[HSE06 hybrid DFT] Pr₂TeSe₂ in No. 122 (remark: 4f levels left out): theoretical band gap = 1.56 eV
[r2SCAN+rVV10] Rb₁₅Ga(BF₄)Br₁₂Cl₃ in No. 160: shear modulus = 7 GPa, modulus of elasticity = 19 GPa
[r2SCAN meta-GGA] Zr2GeO6 in C2/c, (023) surface: surface formation energy = 1.35 J/m2
[HSE06, as a correction to r2SCAN+rVV10] Cd₅Zn(OH)S₅Cl in No. 6, (001) facet: IP (HSE06) = 7.63 eV, electron affinity χ of the lowest-energy surface calculated with HSE06 = 5.22 eV
[r2SCAN+U] Sc₇IrMo₈O₃₂ in No. 3: cell volume per atom = 11.4 Å^3/atom
[RPBE] BaOs₂B₂ in No. 139, (001) facet: E_ads of OH (RPBE) = -1.01 eV
[a fit to the RPA's screening (on r2SCAN's bands)] Sr₂La₂Mg₂TaSbO₁₂ in No. 4: screening wavenumber = 1.42 Å⁻¹
[r2SCAN+D4] LaBiSe₄ in No. 129, (103) facet (remark: perhaps lowered by a distortion): surface formation energy = 0.42 J/m2
[r2SCAN, with a core hole] scheelite-type HfSiO4 in I41/a, element: O: site-averaged oxygen 1s XPS binding energy calculated with a core hole = 528.76 eV, ΔEB of O 1s (max − min over sites) = 0.00 eV
[r2SCAN+rVV10] HgZn₂Be₂Te₅ in No. 119: mass per unit volume = 6.05 g cm⁻³, ΔE vs. competing phases = 34 meV/atom, cohesion energy = 2.82 eV per atom
[r2SCAN meta-GGA] La₂UO₆ in No. 9: shear modulus = 45 GPa, modulus of elasticity = 114 GPa
[r2SCAN meta-GGA] Nb₂FeAl₃ in No. 212: magnetic moment = 0.00 μ_B/atom
[r2SCAN meta-GGA] CaZn₂N₂ in No. 164, (011̄1) facet: surface formation energy = 0.94 J/m2
[optB86b-vdW] PbBi₂O₄ in No. 63: cell volume per atom = 17.8 Å^3/atom
[HSE06 hybrid DFT] La6GeTe7 in R3: theoretical band gap = 0.87 eV
[r2SCAN+rVV10] Mg3W2Mo2N8H2 in P-3m1: magnetic moment = 0.00 μ_B/atom
[r2SCAN meta-GGA] NaCu₄Zn₅Sn₂ in No. 127: magnetic moment = 0.00 μ_B/atom
[r2SCAN meta-GGA] La2MgZrO6 in P21/c, (100) surface: surface formation energy = 1.31 J/m2
[r2SCAN meta-GGA] ZnSc₃InGa₄TiO₁₅ in No. 12: theoretical band gap = 3.21 eV
[r2SCAN meta-GGA] CrZr₁₅O₇N₁₇ in No. 1, (010) facet (remark: may be polar): surface formation energy = 1.39 J/m2
[r2SCAN meta-GGA] ordered PdIn₀.₇₅Al₀.₂₅ in No. 146: mass per unit volume = 9.70 g cm⁻³, ΔE vs. competing phases = 39 meV/atom, cohesion energy = 4.02 eV per atom, density of states at the Fermi level = 0.31 per eV per atom
[HSE06 hybrid DFT] Ca₂HoTaO₆ in No. 14: ΔEf = -3.30 eV per atom
[r2SCAN meta-GGA] LiAl7O2N6 in Pmc21: mass per unit volume = 3.14 g cm⁻³, ΔE vs. competing phases = 10 meV/atom, cohesion energy = 5.78 eV per atom
[r2SCAN meta-GGA] Zn₃N₂ in No. 164, face: (0 1 1): mean specific surface energy of the Wulff polyhedron = 0.56 J/m2, proportion of the equilibrium particle surface occupied by the dominant facet type = 56 %, flatness of the equilibrium crystal shape = 2.43, crystal elongation from the Wulff construction = 1, sphericity Ψ of the equilibrium particle shape = 0.76, formation energy of a 5 nm nanoparticle = 0.085 eV per atom